First-principles data

Y3Au4Ga2(010) (C2/m), 9.0 Å slab; r2SCAN meta-GGA; average nearest-neighbor distance: 2.696 Å; separation of the film's two opposite outermost atomic planes: 7.367 Å; minimum nearest-neighbour distance: 2.549 Å
Ga6TeSe2S3 (P3m1); PET-OMat-S+D3(BJ) (machine-learned potential); VRH shear modulus G: 18.91 GPa; E_VRH: 47.26 GPa; single-crystal elastic constant C11: 93.31 GPa; single-crystal elastic constant C12: 22.69 GPa; single-crystal elastic constant C13: 11.13 GPa; single-crystal elastic constant C33: 37.39 GPa
LaPdCd (P31m), Au substituting for Pd (next to 3 Cd and 6 La), 1 in 9; DFT (PBEsol); ΔE_sub: 0.01 eV
LaYPS (R3m); DFT (PBEsol); softest optical mode frequency at q = 0 (negative if unstable): 124.5 cm-1